[DFT-PBEsol] TiNbCu intermetallic (P4/nmm): lowest ω_opt(Γ) (< 0 if imaginary) = 103.7 1/cm, 300 K lattice-scattering resistivity in the basal plane = 19.11 micro-ohm cm, c-axis resistivity due to electron-phonon scattering at 300 K = 48.16 micro-ohm cm, dimensionless electron–phonon coupling λel-ph = 0.587, mean free path of electrons at 300 K = 3.628 nm
[DFT-PBEsol] Ga₅AlP₄Bi₂ (Pmm2): lowest ω_opt(Γ) (< 0 if imaginary) = 31.00 1/cm, lattice thermal conductivity (κxx + κyy + κzz)/3 at 300 K = 8.097 W/(m·K), mean phonon thermal conductivity κph at 300 K, excluding phonon-isotope scattering = 8.165 W/(m·K)
[optB88-vdW] chalcopyrite CdGeP₂ (I-42d), [001] axis strained by -1.5%, remaining dimensions unchanged: lowest ω_opt(Γ) (< 0 if imaginary) = 58.35 1/cm
[optB88-vdW] rock salt GaTe, (001) plane strained biaxially by +1.5%: lowest ω_opt(Γ) (< 0 if imaginary) = 45.16 1/cm
[DFT-HSE06] ZnLaAg₂ intermetallic (R-3m): lowest ω_opt(Γ) (< 0 if imaginary) = 20.64 1/cm
[GFN1-xTB (tight binding)] ordered Sn₀.₀₆₂₅Ge₀.₇₅Si₀.₁₈₇₅ (P3m1): lowest ω_opt(Γ) (< 0 if imaginary) = 24.73 1/cm
[DFT-r2SCAN] A15 Nb₃Sn, [111] axis strained by +2%, remaining dimensions unchanged: lowest ω_opt(Γ) (< 0 if imaginary) = 72.80 1/cm
[DFT-PBEsol] inverse Heusler Mn₂RuSn (remark: doubtful): lowest ω_opt(Γ) (< 0 if imaginary) = 204.5 1/cm